At the TASK level, V_Si near the interface of HfO2 over SiO2 on Si0.75Ge0.25(001) biaxially strained to Si (1.6 Å into Si0.75Ge0.25 from interface 4, lower (001) face of Si0.75Ge0.25 against SiO2, site bonded to 4 Si) (remark: one site in one model; includes a wider rearrangement of the stack; not converged with the cell's size; the same calculation in HSE06 missed its lab check) shows an E(0/-1) − E_V, with E_V of Si0.75Ge0.25 of 0.35 eV.

According to TASK, a silicon vacancy (V_Si) near the interface of SiO2 with (110)-oriented Si0.75Ge0.25 coherently strained to silicon (z = 0.8 Å into Si0.75Ge0.25, with z = 0 at interface 1, site surrounded by 1 O and 3 Si nearest neighbours) (remark: one site in one model; one charge is only metastable; includes a wider rearrangement of the stack; a charge may be bound only by the small cell; the same calculation in HSE06 missed its lab check) has an E(+1/0) − E_V, with E_V of Si0.75Ge0.25 of -0.35 eV.

According to TASK, Fe on Si's site near the interface of pseudomorphic Si0.75Ge0.25 on Si(001) (2.1 Å into the Si0.75Ge0.25 from interface 1, site bonded to 4 Si) (remark: one site in one model) has an E(0/-1) − E_V, with E_V of Si0.75Ge0.25 of 0.07 eV.